DFT results

compound, case, method, remark, binding energy (positive if bound) relative to interstitial H 4.7 Å into the amorphous InGaZnO4 (Fermi level at the VBM of amorphous InGaZnO4) [eV], binding energy (positive if bound) relative to interstitial H 4.7 Å into the amorphous InGaZnO4 (Fermi level at mid-gap of amorphous InGaZnO4) [eV], binding energy (positive if bound) relative to interstitial H 4.7 Å into the amorphous InGaZnO4 (Fermi level at the CBM of amorphous InGaZnO4) [eV]
W_Ga + H near the interface of amorphous Al2O3 on amorphous InGaZnO4, 2.4 Å into the amorphous InGaZnO4 from interface 1, r2SCAN, one site in one model; includes a wider rearrangement of the stack; not checked against measurements, -0.20, -0.20, -0.20